Computed values

At the RPA@r2SCAN level, Ca2SeH2 (I4/mmm) shows a formation energy of -1.26 eV/atom.

At the rVV10 level, AuNO2F6 (P2/m) shows a formation energy of -0.87 eV/atom.

According to MACE-MPA-0 (machine-learned potential), TaRhCo4 (F-43m) has a formation energy of -0.18 eV/atom.

At the PET-OMAD-S (machine-learned potential) level, Pd2Al (C2/m) shows a formation energy of -0.71 eV/atom.

According to LDA, chalcopyrite-ordered Ga2AsSb has a formation energy of -0.23 eV/atom.

At the r2SCAN+D3(BJ) level, Cd2Al2O5 (Ima2) shows a formation energy of -2.37 eV/atom.

At the TPSS level, TiIrCoAl (F-43m) (remark: doubtful: it includes the strain energy of another functional's geometry) shows a formation energy of -0.83 eV/atom.

According to PBEsol, Sr2H3Br (P-3m1) has a formation energy of -1.06 eV/atom.

At the r2SCAN+rVV10 level, BaAg2GeS4 (I222) (remark: doubtful: it includes the strain energy of another functional's geometry) shows a formation energy of -0.98 eV/atom.

At the r2SCAN level, RbCaIrH6 (F-43m) shows a formation energy of -0.54 eV/atom.

At the MACE-MPA-0 (machine-learned potential) level, Ti3Se (R-3c) shows a formation energy of -0.25 eV/atom.

At the r2SCAN+rVV10 level, In7AlN4P4 (P3m1) (remark: doubtful: it includes the strain energy of another functional's geometry) shows a formation energy of -0.12 eV/atom.